Formula; Symmetry; System; Functional; Remark; Result
Ba2Pt2Au; Immm; -; DFT-r2SCAN; -; "electric field gradient Vzz at Pt 36.7 ×10²¹ V/m²; quadrupole asymmetry parameter for platinum 0.58"
Si0.875Sn0.125/Si0.1875Ge0.8125 heterojunction grown on Ge(001); -; -; HSE06 with spin–orbit coupling; -; "conduction-band offset (Si0.1875Ge0.8125 minus Si0.875Sn0.125) 0.466 eV; valence-band offset (Si0.875Sn0.125 minus Si0.1875Ge0.8125) -0.348 eV; calculated Eg(Si0.875Sn0.125) 0.733 eV"
RbGeH; P21/m; -; r2SCAN+rVV10 shifted to the HSE06 gap; -; α_direct at λ = 589 nm 16 per μm
Nb3V8Pt; R3m; -; DFT-r2SCAN; -; "electric field gradient Vzz at Pt 3.24 ×10²¹ V/m²; quadrupole asymmetry parameter for platinum 0.00"
BaPtAuZn2; I4mm; -; DFT-r2SCAN; -; "electric field gradient Vzz at Au -18.9 ×10²¹ V/m²; quadrupole asymmetry parameter for gold 0.00; magnitude of CQ(Au) 250 MHz; frequency of the uppermost Au NQR line 125 MHz"
IrCu3Zn; P21/m; recoil-free γ-ray resonance absorption by iridium-193; DFT-r2SCAN; -; "quadrupolar splitting for Ir 0.18 mm/s; electric field gradient Vzz at Ir 1.18 ×10²¹ V/m²; quadrupole asymmetry parameter for iridium 0.22"
Lu2Mo3O12; Pbcn; Nb on Mo's site, site 8d at 0.14 0.39 0.38, in the growth that favours it most; r2SCAN with HSE06 band edges; -; "formation energy E_f of the defect with charge 0 for a Fermi level at the top of the valence band 2.60 eV; formation energy E_f of the defect with charge -1 for a Fermi level at the top of the valence band 4.60 eV"
HgCd2Te2Se; Cmc21; -; r2SCAN+rVV10; -; "electric field gradient Vzz at Hg 4.14 ×10²¹ V/m²; quadrupole asymmetry parameter for mercury 0.38; magnitude of CQ(Hg) 38.7 MHz; frequency of the uppermost Hg NQR line 19.8 MHz"
FeRh6Ir; P4/mmm; -; r2SCAN with spin–orbit coupling; -; "m_orb(Fe) for M ∥ c 0.037 μB; Fe orbital magnetic moment (spin quantization axis along [110]) 0.049 μB"
CsMn(CN)3; Fm-3m; -; DFT-r2SCAN; -; D(EF) 0.20 per eV per atom
AuSn2; R-3m; recoil-free γ-ray resonance absorption by gold-197; DFT-r2SCAN; -; "quadrupolar splitting for Au -0.91 mm/s; electric field gradient Vzz at Au -8.63 ×10²¹ V/m²; quadrupole asymmetry parameter for gold 0.00"
Ca3PtIn3Ge2; P-62m; -; DFT-r2SCAN; -; "electric field gradient Vzz at Pt 9.05 ×10²¹ V/m²; quadrupole asymmetry parameter for platinum 0.00"
MgFeP4O12; C2/c; at 300 K; r2SCAN+U; -; "lattice thermal conductivity κL in the a direction 2.3 W/(m K); lattice thermal conductivity along the b axis 3.1 W/(m K); κph ∥ c 2.5 W/(m K)"
BaSr2F7; C2/m; -; r2SCAN shifted to the HSE06 gap; -; Abbe number 3.0
Ca4PtO6; R-3c; neutral Vac_Pt, Pt-rich; DFT-r2SCAN; -; unrelaxed defect formation energy 7.46 eV
Cs2CoPu3O12; P-1; -; r2SCAN+U; -; μ0M 0.33 T
DyCuW2O8; P-1; -; DFT-r2SCAN; -; hole polaron effective mass 11 m₀
Fe2NiIr; I4/mmm; -; r2SCAN with spin–orbit coupling; -; "magneto-crystalline anisotropy energy density K_MCA -1.05 MJ/m³; magnetocrystalline anisotropy (MCA) -0.16 meV per magnetic atom"
CrZn3; Cmcm; -; r2SCAN with spin–orbit coupling; -; "magneto-crystalline anisotropy energy density K_MCA 0.083 MJ/m³; magnetocrystalline anisotropy (MCA) 0.029 meV per magnetic atom"
Ta7Ir6; R-3m; -; DFT-r2SCAN; -; "electric field gradient Vzz at Ir -18.3 ×10²¹ V/m²; quadrupole asymmetry parameter for iridium 0.20; magnitude of CQ(Ir) 361 MHz; frequency of the uppermost Ir NQR line 182 MHz"
O-form diphosphorus pentoxide; -; at 600 K; DFT-r2SCAN; -; "lattice thermal conductivity κL in the a direction 3.8 W/(m K); lattice thermal conductivity along the b axis 2.8 W/(m K); κph ∥ c 1.8 W/(m K)"
LaFe4Si4; I4/m; -; DFT-r2SCAN; -; universal anisotropy factor AU 0.72
MnTiVSe4; Cm; -; DFT-r2SCAN; -; "root-mean-square displacement of Mn along one axis at 298 K 0.106 Å; root-mean-square displacement of Ti along one axis at 298 K 0.088 Å; root-mean-square displacement of V along one axis at 298 K 0.087 Å; root-mean-square displacement of Se along one axis at 298 K 0.084 Å"
Mn2IrGe; P4/mmm; -; DFT-r2SCAN; -; "magnitude of CQ(Ir) 531 MHz; frequency of the uppermost Ir NQR line 271 MHz"
indium gallium zinc oxide; R3m; Pt_Zn, in the growth that favours it most; r2SCAN with HSE06 band edges; -; "formation energy E_f of the defect with charge +2 for a Fermi level at the top of the valence band -1.06 eV; formation energy E_f of the defect with charge +1 for a Fermi level at the top of the valence band 0.35 eV; formation energy E_f of the defect with charge 0 for a Fermi level at the top of the valence band 2.59 eV"
amorphous Ti45Ni32Ta23; -; -; DFT-r2SCAN; a learned potential made the glass; Young's modulus 102.451 GPa
NiAl(110)/Ge4As2Te7(0001) contact; -; -; r2SCAN+rVV10 with HSE06 band edges; this method failed a lab check: a barrier's change between two metals on one substrate; φBn 0.04 eV
Zn2MnS3; Cc; -; DFT-r2SCAN; -; smallest spin wave velocity 0.61 km s⁻¹
PaPuBr6; C2/m; -; r2SCAN+rVV10; -; "mean Pa Bader volume 21.7 Å3; mean Pu Bader volume 23.1 Å3; mean Br Bader volume 39.9 Å3"
YNiSb; F-43m; on the r2SCAN structure; G₀W₀@HSE06; -; calculated E_gap 0.65 eV
VRhIrPt; Pmmm; -; r2SCAN with spin–orbit coupling; -; "m_orb(Ir) for M ∥ c 0.055 μB; m_orb(Pt) for M ∥ c 0.018 μB"
AgCuCdSnSe4; I-4; -; HSE06 with spin–orbit coupling; -; "undoped conductivity σ along lattice vector a divided by scattering time τ at 300 K 1.9e-05 ×10¹⁸ per Ω m s; undoped conductivity σ along lattice vector a divided by scattering time τ at 600 K 0.014 ×10¹⁸ per Ω m s; undoped conductivity σ along lattice vector a divided by scattering time τ at 900 K 0.17 ×10¹⁸ per Ω m s; σcc/τ at zero doping and T = 300 K 1.5e-05 ×10¹⁸ per Ω m s; σcc/τ at zero doping and T = 600 K 0.012 ×10¹⁸ per Ω m s; σcc/τ at zero doping and T = 900 K 0.14 ×10¹⁸ per Ω m s"